DFT results

Task: estimate the PET-MAD, harmonic, on a structure that the potential relaxed and DFT didn't result for GaHfN (space group P3m1).
Answer: MLIP-predicted lowest ω_opt(Γ) (< 0 if imaginary) 5 cm^-1, MLIP highest zone-center phonon frequency without the non-analytical correction 675 cm^-1, minimum phonon frequency over cell-doubling q-points with a machine-learned interatomic potential (negative values denote imaginary frequencies) -72 cm^-1, wavenumber of the largest imaginary mode from a machine-learned force field (written as negative, 0 if absent) -72 cm^-1 and upper limit of the phonon spectrum predicted by an ML potential 675 cm^-1

Task: estimate the r2SCAN+rVV10 result for CoSb2Te5 (space group P1).
Answer: magnetic moment per atom 0.00 μB/atom

Q: What does r²SCAN give for Ba2Sn2Te (space group R-3m)?
A: The magnetic moment per atom is 0.00 μB/atom.

Task: estimate the r2SCAN+rVV10 result for the (100) surface of mercury indium tin arsenide (HgIn2SnAs4) (space group #121).
Answer: surface energy 0.74 J m-2

Q: What does r²SCAN give for zinc hafnium molybdenum oxide (ZnHfMoO6) (space group #60)?
A: The crystal density is 7.03 g cm⁻³, the decomposition energy (negative if stable) is 65 meV atom⁻¹ and the atomization energy per atom is 5.91 eV/atom.

Q: What does r²SCAN give for manganese carbide (Mn2C) (space group #58)?
A: The magnetic moment per atom is 1.77 μB/atom.

Q: What does HSE give for In3Te4Br (space group #33)?
A: The calculated direct band gap is 1.71 eV.

Q: What does r2SCAN+U give for NiOsO3(OH) (space group #6)?
A: The crystal density is 8.01 g cm⁻³ and the DOS at EF is 0.153 per eV per atom.